Simulation summary

Compound, Symmetry, Theory, Imaginary dielectric function ε2 (interband only) at 3 eV, Imaginary dielectric function ε2 (interband only) at 5 eV
BaAg2Zn4, "I4/mmm, #139", DFT-r2SCAN, 12, 3.1